According to hybrid DFT (HSE06), Bi on C's site in C (space group Fd-3m) (charge +1) (remark: from a small supercell, whose images affect the defect strongly) has a Bi–C distance to the 4 nearest C neighbors of 1.91 Å and a stretching force constant between bismuth and each of its 4 nearest carbon atoms of 35.4 eV/Å².